Simulation summary

Formula & Space group & System & Method & Strain normal to the (110) plane [%] \\
\hline
Mn2FeCo & P4mm & +0.75% biaxial strain in the (110) plane & PBE & -0.489 \\
tetragonal ordered InP0.125As0.875 & I-42m, no. 121 & (110) plane strained biaxially by -0.75% & PBEsol & 0.583 \\
tetragonal ordered Ga0.5Al0.5P & P-4m2, no. 115 & (110) plane strained biaxially by +1.2% & PBEsol & -1.175 \\
tetragonal yttrium nickel borocarbide (YNi2B2C) & I4/mmm, no. 139 & (110) plane strained biaxially by +3% & PBEsol & -1.618 \\